Simulation summary

## monoclinic Y4In2O in P2_1/m, (001) surface, terminated by In over Y
r2SCAN meta-GGA results
workfunction: 3.65 eV

## LuCoC2 in Amm2, (100) surface, ending in half a plane of Lu over CoC2
r2SCAN meta-GGA results
workfunction: 2.28 eV

## cubic Li2Ca in Fd-3m, (111) surface, terminated by a half-occupied layer of Li over Ca
r2SCAN meta-GGA results
workfunction: 2.70 eV

## BiInSe2 in C2/m, (001) surface, ending in half a plane of In over Se
r2SCAN+rVV10 results
workfunction: 4.58 eV

## tetragonal NdScSb in I4/mmm, (101) surface, terminated by a half-occupied layer of Nd over Sb
r2SCAN+rVV10 results
workfunction: 3.38 eV

## orthorhombic CaNiGa4 in Cmcm, (010) surface, terminated by Ga over Ca
r2SCAN meta-GGA results
workfunction: 3.94 eV

## cubic MoN in Pm-3m, (111) surface, terminated by a half-occupied layer of N over Mo
r2SCAN meta-GGA results
workfunction: 5.13 eV
measured: MoN (phase not stated): work function = 5.33 eV (capacitor top electrode material)

## hexagonal YAuSn in P6_3mc, (0001) surface, terminated by Sn over Au
r2SCAN meta-GGA results
workfunction: 4.28 eV

## orthorhombic ErCd3 in Cmcm, (110) surface, terminated by Cd over Cd and Cd
r2SCAN meta-GGA results
workfunction: 4.02 eV

## hexagonal Nb2PtGa3 in P6_3/mmc, (10-11) surface, terminated by Nb over NbGa
r2SCAN meta-GGA results
workfunction: 3.90 eV

## orthorhombic Y3Zn3Al2 in Cmcm, (001) surface, terminated by YZn over Y
r2SCAN meta-GGA results
workfunction: 3.11 eV

## cubic Ca6NbO8 in Fm-3m, (100) surface, terminated by O over Ca4O2
r2SCAN meta-GGA results
workfunction: 2.06 eV

## cubic Nb6SbTe in Pm-3, (100) surface, terminated by a half-occupied layer of Nb2Te over Nb
r2SCAN meta-GGA results
workfunction: 3.77 eV

## cubic V7Ge in Pm-3, (110) surface, terminated by 2 V over VGe
r2SCAN meta-GGA results
workfunction: 3.98 eV

## orthorhombic YNi4Si in Cmmm, (010) surface, terminated by Ni over 2 Ni
r2SCAN meta-GGA results
workfunction: 4.87 eV

## Nb2MoRh in P4/mmm, (100) surface, ending in MoRh over 2 Nb
r2SCAN meta-GGA results
workfunction: 3.89 eV

## ZrVGe in I4/mmm, (101) surface, ending in half a plane of Zr over Ge
r2SCAN meta-GGA results
workfunction: 3.86 eV

## rhombohedral Mn2InCr3Se8 in R-3m, (0001) surface, terminated by a half-occupied layer of In over Mn
r2SCAN meta-GGA results
workfunction: 5.17 eV

## monoclinic Bi4As3S in Pm, (100) surface, terminated by 2 Bi over 2 As
r2SCAN+rVV10 results
workfunction: 3.79 eV

## tetragonal Fe2Rh4ZnGa in P4/mmm, (101) surface, terminated by a half-occupied layer of Rh over ZnGa
r2SCAN meta-GGA results
workfunction: 4.51 eV

## tetragonal BaAu3Ge in P4/nmm, (001) surface, terminated by Au over 2 Ba
r2SCAN meta-GGA results
workfunction: 3.25 eV

## cubic ScZr3N in Pm-3m, (111) surface, terminated by N over ScZr3
r2SCAN meta-GGA results
workfunction: 4.19 eV

## tetragonal V4MoSb4 in I4/m, (100) surface, terminated by Sb over V
r2SCAN meta-GGA results
workfunction: 4.58 eV

## tetragonal Y3ZrZn4 in P4/mmm, (201) surface, terminated by Y over Zn and Zr
r2SCAN meta-GGA results
workfunction: 3.61 eV

## cubic Ti2NiIr in Fm-3m, (111) surface, terminated by a half-occupied layer of Ni over Ti
r2SCAN meta-GGA results
workfunction: 3.46 eV

## tetragonal SrIr2GaSi in P4/nmm, (001) surface, terminated by Si over 2 Ir
r2SCAN meta-GGA results
workfunction: 5.00 eV

## Sc2CoAl4Ge2 in I4/mmm, (101) surface, ending in Al over Ge
r2SCAN meta-GGA results
workfunction: 4.20 eV

## rhombohedral DyAu3Al7 in R-3c, (0001) surface, terminated by 3 Al over Au3Al
r2SCAN meta-GGA results
workfunction: 4.35 eV

## Ti4SiN3 in P63/mmc, (10-11) surface, ending in Si (out of TiSi) over Ti, Ti, N, TiN, Si (out of TiSi), N, Ti (out of TiSi), Ti, Ti (out of TiN), Ti, N, N, N and TiN
r2SCAN meta-GGA results
workfunction: 3.26 eV

## orthorhombic RuSb in Pnma, (100) surface, terminated by a half-occupied layer of Sb over Sb
r2SCAN meta-GGA results
workfunction: 4.61 eV

## orthorhombic Ta11Ru in Immm, (001) surface, terminated by 3 Ta over Ta
r2SCAN meta-GGA results
workfunction: 4.91 eV

## monoclinic Pd2PbBi in Cm, (001) surface, terminated by Pb over Pd
r2SCAN meta-GGA results
workfunction: 3.94 eV